DFT results

[r²SCAN on r²SCAN+rVV10 geometries] pristine molybdenum (110) substrate, surface Mo atom (bonded to H and 10 Mo; level with the adsorbate-free surface's top heavy atom; one of 2 alike) beside the adsorbed product of the step SiHMe3 → SiMe3* + H*, coverage 0.89 per nm² (remark: the product may have lower forms): ground-state q_Bader(Mo) = 0.10 e, final-state Bader charge of Mo, including the core-hole charge = -0.34 e, initial-state Mo 3d5/2 CLS range over like atoms (max − min) = 0.08 eV